Compound, Functional, Shortest distance across [Å], Interface dipole [eV]
"bcc Mo(110) on tetragonal ScPO4(100), coincidence cell 2", r2SCAN+rVV10, 2.11, 0.460
body-centered tetragonal In(101) on hexagonal CdSe(0001)A, r2SCAN+rVV10, 2.88, -0.546